Cu$_2$RaO$_2$ in I4$_1$/amd; r2SCAN meta-GGA; bulk modulus: 73 GPa
HfSe$_5$ in Cmcm; r2SCAN meta-GGA; bulk modulus: 22 GPa
Cd$_3$Pd$_5$ in I4/mmm; r2SCAN+rVV10; bulk modulus: 149 GPa
zinc azide in C2; r2SCAN+rVV10; bulk modulus: 25 GPa
Co$_5$TiSc$_2$B$_2$ in P4/mbm; r2SCAN+rVV10; bulk modulus: 182 GPa
Pt$_8$Ca$_2$Si in Amm2; r2SCAN meta-GGA; bulk modulus: 166 GPa
LiV4O5F7 in P1; r2SCAN+U; bulk modulus: 61 GPa
ZnLa$_3$O$_6$ in Cmc2$_1$; r2SCAN meta-GGA; bulk modulus: 110 GPa
Ta$_2$RuO$_7$F in Cmmm; r2SCAN meta-GGA; bulk modulus: 240 GPa
BiCo$_6$Y$_{12}$ in Im$\bar{3}$; r2SCAN meta-GGA; bulk modulus: 55 GPa
rubidium lithium molybdate in Cc; r2SCAN+rVV10; bulk modulus: 26 GPa
ZnNa$_2$GeO$_4$ in Pc; r2SCAN meta-GGA; bulk modulus: 78 GPa